Calculated properties

Within r2SCAN, InNb5TaSb in Pmm2 is found to have a ρ(300 K) of 150.1 μΩ·cm.
Within a learned potential, harmonic, on a structure that the potential relaxed and DFT didn't, Tc2ScSiC in Cmcm is found to have a lowest Γ-point optical phonon frequency from a machine-learned potential (negative if imaginary) of 136 cm-1, a MLIP highest zone-center phonon frequency without the non-analytical correction of 859 cm-1, a minimum phonon frequency over cell-doubling q-points with a machine-learned interatomic potential (negative values denote imaginary frequencies) of 77 cm-1, a frequency of the most unstable phonon mode with a machine-learned interatomic potential (negative, or 0 if all modes are stable) of -17 cm-1 and a phonon ω_max (MLIP) of 859 cm-1.